Computed values

GeSiCSn (#156), neutral native silicon interstitial (Si_i), 32-atom cell, from the pure elements by r2SCAN+D3(BJ) (remark: doubtful: it includes the strain energy of another functional's geometry) -> defect formation energy 4.50 eV
ordered Be5Hf0.5Zr0.5 (#191), neutral hafnium antisite on the beryllium site (HfBe) (site 2 of 3), 36-atom cell, from the pure elements by PBE -> defect formation energy 4.15 eV
Ti2AlC MAX phase (#194), neutral aluminum antisite on the carbon site (AlC), 32-atom cell, from the pure elements by AM05 (remark: doubtful: it includes the strain energy of another functional's geometry) -> defect formation energy 5.78 eV
BiSb3S2Te4 (Cm), neutral Te vacancy (site 4 of 4), 30-atom cell, from the pure elements by PET-OMat-S+D3(BJ) (machine-learned potential) -> defect formation energy 1.84 eV
YSc2In2N5 (#160), neutral vacancy on the nitrogen sublattice (VN) (site 5 of 5), 30-atom cell, from the pure elements by LDA (remark: doubtful: it includes the strain energy of another functional's geometry) -> defect formation energy 2.73 eV
TiWAl6 (#123), neutral tungsten antisite on the titanium site (WTi), 32-atom cell, from the pure elements by PBE -> defect formation energy 1.08 eV
chalcopyrite ZnGeAs2 (I-42d), neutral As-on-Ge antisite, 32-atom cell, from the pure elements by r2SCAN (remark: doubtful: it includes the strain energy of another functional's geometry) -> defect formation energy 1.15 eV
ordered Ga0.125Al0.875As (#12), neutral vacancy on the aluminum sublattice (VAl) (site 4 of 4), 32-atom cell, from the pure elements by SevenNet-0 (machine-learned potential) -> defect formation energy 0.51 eV